First-principles data

PBEsol ΔSCF on r2SCAN+rVV10 geometries predicts that a surface Si atom (bonded to 3 N, and to C of the adsorbate; 0.2 Å below the adsorbate-free surface's top heavy atom; Si-N 1.61 to 1.79 Å, Si-adsorbate C 1.95 Å) beside reacted hexafluorobutadiene (split into C2F3 (on N and Si), C2F2 (on N and Si) and F (on Si)) on bare β-Si3N4(0001) (coverage 0.67 per nm²) (remark: its lab check passed, but had no case like this; the surface is metastable, as it has a lower form; other products may be lower) has a Si 2p3/2 binding energy (referenced to the vacuum level of the adsorbate-free surface, calibrated to one measured line) of 106.20 eV and a ΔEB(Si 2p3/2) relative to the substrate line of -0.52 eV.
PBEsol ΔSCF on r2SCAN+rVV10 geometries gives a surface Si atom (bonded to 2 Si, and to F and N of the adsorbate; 3.0 Å below the adsorbate-free surface's top heavy atom) beside reacted NF3 (split into N (on Si) and 3 × F (on Si)) on Si(100)-(2×1), with one NH2 and one H on each dimer, and every NH2 on the same side of the row (coverage 0.85 per nm²) (remark: other products may be lower) a Si 2p3/2 binding energy (referenced to the vacuum level of the adsorbate-free surface, calibrated to one measured line) of 104.96 eV and a ΔEB(Si 2p3/2) relative to the substrate line of 1.57 eV.